Calculated properties

Ba8O9 in R-3m by r2SCAN -> net magnetic moment 0.00 μB per atom
Tl2ZrTeO6 in R3 by r2SCAN -> net magnetic moment 0.00 μB per atom